{"compound": "Ir(111), with a quarter layer of O in fcc hollows (2×2)", "system": "Ti atom (bonded to 4 I, and to O and 2 Ir of the surface) of intact adsorbed TiI4, coverage 0.98 per nm²", "method": "RPBE ΔSCF on r2SCAN+rVV10 geometries", "remark": "its lab check passed, but had no case like this; its calibration, in a metal, may not carry over; at best metastable, as a reacted form is lower; a bond of the surface opens; less sure for a transition metal in a compound", "Ti 2p3/2 core-level binding energy (CLBE, Fermi-level reference, aligned to one measured peak) [eV]": 454.71}
{"compound": "amorphous SiO2 between TiN(001) electrodes with 1.7 more O per nm²", "system": "Ti atom (bonded to 5 N at 2.02 to 2.14 Å and 1 H at 2.08 Å; bonded to the added H; in the electrode's outer plane) at H on O's site (2.0 Å into the amorphous SiO2 from the electrode's outer plane) in a stack", "method": "r2SCAN ΔSCF", "remark": "atoms' shifts narrowly missed their lab check; one small model of the interface", "Ti 2p3/2 core-electron binding energy (CEBE) from the Fermi level, with one-line calibration to experiment [eV]": 455.23, "Ti 2p core-electron binding energy (CEBE) minus its mean inside the electrode without the defect [eV]": 0.13}
{"compound": "MIM structure with a monoclinic ZrO2(010) dielectric, TiN(001) electrodes and 5.5 × 10¹⁴ cm⁻² of excess O", "system": "Ti atom (bonded to 4 O at 1.75 to 2.09 Å and 2 N at 2.13 to 2.27 Å; bonded to the added O; 1.2 Å outside the electrode's outer plane) at interstitial O (2.5 Å into the monoclinic ZrO2(010) from the electrode's outer plane) in a stack", "method": "r2SCAN ΔSCF", "remark": "atoms' shifts narrowly missed their lab check; one small model of the interface; includes a wider rearrangement of the stack; atoms move off their sites", "Ti 2p3/2 core-electron binding energy (CEBE) from the Fermi level, with one-line calibration to experiment [eV]": 456.39, "Ti 2p core-electron binding energy (CEBE) minus its mean inside the electrode without the defect [eV]": 1.35}
{"compound": "pristine (0001) facet of α-phase Al2O3", "system": "Ti atom (bonded to 4 O, and to 3 O of the surface) of intact adsorbed Ti(OMe)4, adsorbate coverage of 0.73 per nm²", "method": "r2SCAN ΔSCF on r2SCAN+rVV10 geometries", "remark": "its lab check passed, but had no case like this; its calibration, in a metal, may not carry over; less sure, as electrons probably drifted into a level that the hole pulls down; less sure for a transition metal in a compound", "Ti 2p3/2 BE (vs. E_vac of the adsorbate-free surface, one-point calibration to experiment) [eV]": 463.49}